DFT results

Task: estimate the HSE result for Se substituting for O (site 3 of 3) in Y3BiO3 (P-1) (1 in 12).
Answer: calculated largest E<sub>g</sub> near the Fermi energy 0.713 eV and calculated HOMO-LUMO energy gap ΔE<sub>HL</sub> 0.713 eV

Task: estimate the HSE result for In substituting for Cd (site 4 of 7) in Cd7ZnS7Te (R3m) (1 in 21).
Answer: calculated largest E<sub>g</sub> near the Fermi energy 0.501 eV and calculated HOMO-LUMO energy gap ΔE<sub>HL</sub> 0.000 eV